Simulation summary

Q: What does PBE give for the (100) surface of LaRh2As2 (P4/nmm) (8.7 Å film)?
A: The surface formation energy is 0.92 J m-2.

Q: What does LDA give for a 2D sheet of BiSbSeTe₂ (R3m) (3L) (remark: doubtful)?
A: The EA is 4.82 eV.